Calculated properties

Task: estimate the HSE06 result for a vacancy of O next to a vacancy of Zr in HfZrO4 in Pc (on the O site with 1 Hf + 2 Zr neighbours at a mean 2.11 Å, net spin 0 μB at charge -2 and 1 μB at charge -3) (remark: such energies were too low in their lab check).
Answer: vertical excitation energy from the defect level to the CBM, initial charge state -3 1.76 eV

Q: What does r2SCAN+rVV10 give for one CO molecule in amorphous phase of GeS2 (at one cell's bottleneck, centred 2.85 Å from the nearest atom of the undisturbed glass, closest contact C to S 3.21 Å, at the transition state) (remark: a learned potential made the glass; the barrier is only a lower bound for its path)?
A: The highest harmonic normal-mode frequency of the gas species with the glass network fixed is 2170 cm⁻¹, the 2nd highest harmonic frequency of the guest (host atoms fixed) is 160 cm⁻¹, the 3rd highest harmonic eigenfrequency of the guest with the glass immobilised is 110 cm⁻¹, the harmonic wavenumber ν̃ of the 4th highest guest mode in a rigid glass matrix is 80 cm⁻¹ and the harmonic wavenumber ν̃ of the 5th highest guest mode in a rigid glass matrix is 80 cm⁻¹.

Q: What does HSE06 give for a S dopant on a N site neighboring a vacant Al site in w-aluminum nitride (charge 0, spin 1, about Cs symmetry, nucleus: Al with 4 N at 1.87 to 1.89 Å, 1.88 Å from the atom with the most spin, mean of 2 alike)?
A: The e²qQ/h of ²⁷Al is 3.28 MHz, the quadrupole asymmetry parameter is 0.47, the Voronoi atomic spin population ρ is 0.002 electrons, the integrated s spin density inside the atomic PAW sphere is -0.003 electrons, the site-projected net spin of p character (PAW sphere) is -0.005 electrons and the d-orbital spin population in the atom's PAW sphere is 0.005 electrons.

Task: estimate the rev-vdW-DF2 with HSE06 band edges result for I on Se's site in As2Se3 in C2/m (on the 4i site with 3 As neighbours at a mean 2.58 Å, with the pure elements as reservoirs) (remark: not converged with the cell's size; not checked against measurements).
Answer: E_form (EF at midgap) 0.16 eV and most stable charge state with the Fermi level at midgap 1 e